Simulation summary

Ni2Al3 (P-3m1), N migration by the interstitial mechanism, at the highest saddle for diffusion in three dimensions, N next to 2 Ni and 4 Al / DFT-r2SCAN / vibrational energy ħω of N in the fixed host (lower of two modes across the path): 48 meV / vibrational energy ħω of N in the fixed host (higher of two modes across the path): 97 meV